[r2SCAN+U] K2NpSnO6 (space group Fm-3m): highest spin moment in any atom-centred sphere = 1.03 μB
[DFT-r2SCAN] Fe2AlB2 MAB phase: average Fe Bader charge = -0.13 e, average Al Bader charge = 1.88 e, average B Bader charge = -0.82 e
[DFT-r2SCAN] Cr2Ni9Al (space group P4/mmm): local magnetic moment on Cr = 2.52 μB
[r2SCAN+rVV10] BiTiS3 (space group Pnma): Bader volume averaged over Bi sites = 22.5 Å^3, Bader volume averaged over Ti sites = 9.7 Å^3, Bader volume averaged over S sites = 24.8 Å^3
[r2SCAN+rVV10 shifted to the HSE06 gap] monoclinic CsNaIn2I4 (space group P2/m): static index of refraction (electronic only) = 2.11, high-frequency relative permittivity = 4.44, refractive index at 589 nm = 2.24, optical anisotropy Δn in the long-wavelength limit = 0.017, refractive-index anisotropy at 589 nm = 0.019, threshold energy for direct absorption of 1 per micrometer = 2.89 eV
[DFT-HSE06] Pb2InI5 (space group I4/mcm): calculated smallest direct gap = 2.44 eV, calculated SOC-corrected band gap = 1.96 eV, calculated lowest direct energy gap with spin–orbit effects = 2.03 eV
[r2SCAN+rVV10] monoclinic Sn4GeSe6 (space group Cc): calculated smallest direct gap = 0.86 eV, calculated SOC-corrected band gap = 0.75 eV
[r2SCAN+rVV10] Cs4BeBi2 (space group R-3m): cesium 5p occupation number per atom = 6.0, DOS-weighted average of E − E_VBM over occupied Cs 5p states = -9.59 eV, bismuth 6s occupation number per atom = 1.7, DOS-weighted average of E − E_VBM over occupied Bi 6s states = -9.48 eV, bismuth 6p occupation number per atom = 4.3, DOS-weighted average of E − E_VBM over occupied Bi 6p states = -0.75 eV
[r2SCAN+U] AgCoRhF6 (space group P312): magnetic polarization J = 0.28 T
[r2SCAN shifted to the HSE06 gap] monoclinic CaAl2SiO6 (space group Cc): n (λ = 589 nm, E at 26° to a) = 1.70, real part of the refractive index for E ∥ b at 589 nm = 1.71, refractive index at 42° from [001] at a wavelength of 589 nm = 1.72; vs experimental value: CaAl2SiO6 (clinopyroxene, C2/c): refractive index = 1.71 (at 589 nm, least principal value)
[DFT-r2SCAN] Hf2Zn2Al (space group P4/mbm): magnitude of e²qQ/h at the Zn site = 15.0 MHz, maximum zinc nuclear quadrupole resonance (NQR) frequency = 4.11 MHz, electric field gradient Vzz at Al = 0.71 ×10²¹ V/m², Al quadrupolar asymmetry parameter ηQ = 0.00, magnitude of e²qQ/h at the Al site = 2.53 MHz, maximum aluminum nuclear quadrupole resonance (NQR) frequency = 0.758 MHz
[r2SCAN+rVV10 shifted to the HSE06 gap] monoclinic Tl2ReI4Cl2 (space group C2/m): static index of refraction (electronic only) = 2.43, high-frequency relative permittivity = 5.90, refractive index at 589 nm = 2.75, optical anisotropy Δn in the long-wavelength limit = 0.143, refractive-index anisotropy at 589 nm = 0.317, threshold energy for direct absorption of 1 per micrometer = 2.21 eV